DFT results

HSE06 hybrid DFT predicts that GaAl5SbAs5 (space group Pmm2) (remark: doubtful) has a hole mass (harmonic mean over directions) of 0.274 m_e.

HSE06 hybrid DFT gives CoTa7 (space group Im-3m) a calculated band gap of 0.00 eV.